ordered Ba0.5Sr1.5MgAs2 (Cm), +1.5% uniaxial strain along [001] | PBEsol (remark: without LO-TO splitting) | highest phonon wavenumber at q = 0 (without LO–TO splitting): 275 1/cm